Simulation summary

TlF3 [Pnma], (010) surface, film thickness 10.6 Å | HSE06 hybrid DFT | computed smallest valence-to-conduction band gap at the same k-point: 3.570 eV